Simulation summary

We ran r²SCAN on an In atom (bonded to 5 O; to 4 O without the defect; 3.88 Å from the defect) at interstitial H (charge -1; as a hydroxyl; nearest metals Zn at 2.3 Å, In at 2.6 Å, Zn at 2.9 Å, In at 2.9 Å and Ga at 2.9 Å) in amorphous InGaZnO4 of low density (5.53 g/cm³) (remark: such values missed their lab check, which had only other elements; a learned potential made the glass; metals trap two of the electrons, and in HSE06 such forms are almost never as stable as charge +1) and found that its ¹¹⁵In quadrupolar coupling constant C_Q is -138 MHz and its EFG asymmetry parameter η is 0.45.